wurtzite AlN (P6_3mc, No. 186), Be_{Al} center, charge 0, spin 1/2, about C3v symmetry, nucleus: Al with 4 N at 1.88 to 1.91 Å, 3.75 Å from the atom with the most spin, mean of 6 alike by HSE (remark: the isotropic part lacks core polarization) -> ²⁷Al isotropic hyperfine coupling constant -0.85 MHz, ²⁷Al dipolar hyperfine coupling b (A_∥ = a_iso + 2b) 0.35 MHz